bare cubic TaN(100), distorted, surface Ta atom (bonded to 5 N, and to N of the adsorbate; 0.6 Å below the adsorbate-free surface's top heavy atom; one of 2 alike) beside intact adsorbed SiMe2(NMe2)2, coverage 0.65 per nm² by PBEsol ΔSCF on r2SCAN+rVV10 geometries (remark: its lab check passed, but had no case like this; the thin slab distorts; the surface is metastable, as it has a lower form; partly dissociated, with a bond stretched by over 18%; the slab is probably too thin, so it may be 0.4 eV off; its calibration, in a metal, may not carry over) -> Ta 4f7/2 binding energy (referenced to the Fermi level, calibrated to one measured line) 23.65 eV